{"compound": "O_i near the a-Al₂O₃/a-InGa₃Zn₂O₈ interface", "system": "2.2 Å into the amorphous InGa3Zn2O8 from interface 1, bonded to 1 Al + 1 In + 1 Zn at charge +2, bonded to 2 Al + 1 Ga + 1 Zn at charge -2", "method": "HISS", "remark": "one site in one model; includes a wider rearrangement of the stack; the defect moves or rebonds away from this site; not converged with the cell's size; its depth differs with its charge; the same calculation in HSE06 missed its lab check", "transition level above valence band of amorphous InGa3Zn2O8 (0/-2) [eV]": 2.80}
{"compound": "tin on the gallium site near the interface of a-HfO₂ on a-InGa₃Zn₂O₈", "system": "0.4 Å into the amorphous InGa3Zn2O8 from interface 2, at a site bonded to 4 O", "method": "HSE06", "remark": "one site in one model; one charge is only metastable; the glass itself may hold the carrier; this method missed its lab check", "transition level above valence band of amorphous InGa3Zn2O8 (+1/0) [eV]": 3.38, "transition level below conduction band of amorphous InGa3Zn2O8 (+1/0) [eV]": -0.52, "transition level above valence band of amorphous HfO2 (+1/0) [eV]": 3.31, "transition level below conduction band of amorphous HfO2 (+1/0) [eV]": 2.25}